First-principles data

ordered AgAlTe$_{0.5}$Se$_{1.5}$ (Fmm2, orthorhombic) by DFT-PBEsol => Voigt–Reuss–Hill shear modulus 17.07 GPa, modulus of elasticity (Hill average) 46.59 GPa, frequency of the highest optical mode at Γ in the computed cell 374.3 cm-1, energy of mixing ΔE$_{mix}$ (reference states: AgAlSe$_2$ and AgAlTe$_2$, both in space group P$\bar{4}$m2) 8.249 meV per atom, Poisson's ratio from the Hill-averaged bulk and shear moduli 0.365, aggregate compressional wave velocity V$_P$ 3.933 km/s
ordered Hf$_{0.625}$Zr$_{0.375}$N (P2/m, monoclinic) by SevenNet-l3i5 (machine-learned potential) => Voigt–Reuss–Hill shear modulus 123.4 GPa, modulus of elasticity (Hill average) 318.6 GPa, Poisson's ratio from the Hill-averaged bulk and shear moduli 0.291
Ba$_5$O$_6$Sr (C2/m, monoclinic) by SevenNet-0 (machine-learned potential) => Voigt–Reuss–Hill shear modulus 32.07 GPa, modulus of elasticity (Hill average) 83.02 GPa, Poisson's ratio from the Hill-averaged bulk and shear moduli 0.294, aggregate compressional wave velocity V$_P$ 4.412 km/s, S-wave velocity of the polycrystalline material 2.383 km/s, Debye characteristic temperature from elastic data 285.6 K
AuMg$_3$Pd$_2$Sc$_3$ (P$\bar{6}$2m, hexagonal) by PET-OMat-S (machine-learned potential) => Voigt–Reuss–Hill shear modulus 15.79 GPa, modulus of elasticity (Hill average) 44.37 GPa, elastic tensor component C$_{11}$ 93.59 GPa, elastic tensor component C$_{12}$ 74.65 GPa, elastic tensor component C$_{13}$ 70.32 GPa, elastic tensor component C$_{33}$ 83.94 GPa
AlGe$_4$Mo$_4$Si$_3$ (Imm2, orthorhombic) by PET-MAD-S 1.6 (machine-learned potential) => Voigt–Reuss–Hill shear modulus 151.0 GPa, modulus of elasticity (Hill average) 351.0 GPa, frequency of the highest optical mode at Γ in the computed cell 364.2 cm-1, energy of mixing ΔE$_{mix}$ (reference states: MoAlGe and MoSiGe, both in space group I4mm) -12.43 meV per atom, Poisson's ratio from the Hill-averaged bulk and shear moduli 0.162, aggregate compressional wave velocity V$_P$ 7.013 km/s
AlInSe$_3$ (Cmc2$_1$, orthorhombic) by rev-vdW-DF2 => Voigt–Reuss–Hill shear modulus 13.39 GPa, modulus of elasticity (Hill average) 35.39 GPa, Poisson's ratio from the Hill-averaged bulk and shear moduli 0.321
Ba$_2$MgSr$_8$ (C2/m, monoclinic) by PET-MAD-S 1.6 (machine-learned potential) => Voigt–Reuss–Hill shear modulus 5.41 GPa, modulus of elasticity (Hill average) 14.25 GPa, Poisson's ratio from the Hill-averaged bulk and shear moduli 0.318, aggregate compressional wave velocity V$_P$ 2.689 km/s, S-wave velocity of the polycrystalline material 1.389 km/s, Debye characteristic temperature from elastic data 122.6 K
ordered LaZnAl$_{0.25}$In$_{0.75}$ (Pm, monoclinic) by MACE-MPA-0 (machine-learned potential) => Voigt–Reuss–Hill shear modulus 29.14 GPa, modulus of elasticity (Hill average) 73.99 GPa, frequency of the highest optical mode at Γ in the computed cell 247.2 cm-1, energy of mixing ΔE$_{mix}$ (reference states: LaZnAl and LaZnIn, both in space group C2/m) 2.056 meV per atom, Poisson's ratio from the Hill-averaged bulk and shear moduli 0.270, aggregate compressional wave velocity V$_P$ 3.756 km/s
CaPRh (P2$_1$3, cubic) by SevenNet-0 (machine-learned potential) => Voigt–Reuss–Hill shear modulus 8.71 GPa, modulus of elasticity (Hill average) 25.32 GPa, elastic tensor component C$_{11}$ 94.74 GPa, elastic tensor component C$_{12}$ 87.50 GPa, elastic tensor component C$_{44}$ 15.47 GPa, Poisson's ratio from the Hill-averaged bulk and shear moduli 0.453
AlCa$_2$O$_6$Ru (Fm$\bar{3}$m, cubic) by MACE-MPA-0 (machine-learned potential) (remark: not the ground state) => Voigt–Reuss–Hill shear modulus 76.06 GPa, modulus of elasticity (Hill average) 198.0 GPa, elastic tensor component C$_{11}$ 276.5 GPa, elastic tensor component C$_{12}$ 111.3 GPa, elastic tensor component C$_{44}$ 71.97 GPa, frequency of the highest optical mode at Γ in the computed cell 811.7 cm-1
Ga2AlAsTe3 (Cm) by DFT-PBEsol => Voigt–Reuss–Hill shear modulus 24.32 GPa, modulus of elasticity (Hill average) 60.91 GPa, Poisson's ratio from the Hill-averaged bulk and shear moduli 0.252, aggregate compressional wave velocity V$_P$ 3.732 km/s, S-wave velocity of the polycrystalline material 2.149 km/s, Debye characteristic temperature from elastic data 233.7 K
wurtzite AsIn by DFT-r2SCAN => Voigt–Reuss–Hill shear modulus 28.18 GPa, modulus of elasticity (Hill average) 72.66 GPa, elastic tensor component C$_{11}$ 98.79 GPa, elastic tensor component C$_{12}$ 42.18 GPa, elastic tensor component C$_{13}$ 30.10 GPa, elastic tensor component C$_{33}$ 114.5 GPa [experiment: AsIn (F-43m): shear modulus = 28 GPa, Young's modulus = 74 GPa]